Calculated properties

MnFe2CoPt2 (P2/m)
functional: PET-OMat-S (machine-learned potential)
remark: without LO-TO splitting
maximum zone-center phonon frequency (no LO-TO splitting): 262 cm-1